DFT results

[r2SCAN+rVV10] MgTaSbO6 [#60]: formation energy = -2.59 eV/atom
[r2SCAN] Zr3Be4Si2 [P-62m]: formation energy = -0.61 eV/atom